Computed values

According to r2SCAN+rVV10, AlAs3O6 (space group Cc) has a density ρ of 3.95 g/cc, a decomposition energy ΔEd (compound minus competing phases) of 130 meV/atom and an atomisation energy per atom of 4.69 eV per atom.
According to r2SCAN, CeMgRu (space group C2/m, monoclinic) has a density ρ of 6.54 g/cc, a decomposition energy ΔEd (compound minus competing phases) of 11 meV/atom, an atomisation energy per atom of 4.34 eV per atom and a density of states at the Fermi level of 0.75 per eV per atom.
According to r2SCAN+rVV10, Bi2LaPb2 (space group Cmcm, orthorhombic) has a density ρ of 10.29 g/cc, a decomposition energy ΔEd (compound minus competing phases) of 22 meV/atom, an atomisation energy per atom of 3.62 eV per atom and a density of states at the Fermi level of 0.45 per eV per atom.
According to r2SCAN, CdPt8 (space group I4/mmm, tetragonal) has a density ρ of 19.77 g/cc, a decomposition energy ΔEd (compound minus competing phases) of 21 meV/atom, an atomisation energy per atom of 5.28 eV per atom and a density of states at the Fermi level of 1.05 per eV per atom.
According to r2SCAN, NPr2 (space group R-3m, rhombohedral) has a density ρ of 6.46 g/cc, a decomposition energy ΔEd (compound minus competing phases) of 39 meV/atom and a density of states at the Fermi level of 0.37 per eV per atom.
According to r2SCAN, Cu3La4Pd (space group Pmm2, orthorhombic) has a density ρ of 7.00 g/cc, a decomposition energy ΔEd (compound minus competing phases) of 16 meV/atom, an atomisation energy per atom of 4.26 eV per atom and a density of states at the Fermi level of 0.83 per eV per atom.
At the r2SCAN level, Fe5Ni4 (space group I4/mmm, tetragonal) shows a density ρ of 8.37 g/cc, a decomposition energy ΔEd (compound minus competing phases) of 43 meV/atom, an atomisation energy per atom of 4.71 eV per atom and a density of states at the Fermi level of 0.43 per eV per atom.
At the r2SCAN+U+rVV10 level, As4Ba3Ni6O24V2 (space group P1, triclinic) shows a density ρ of 5.27 g/cc and a decomposition energy ΔEd (compound minus competing phases) of 0 meV/atom.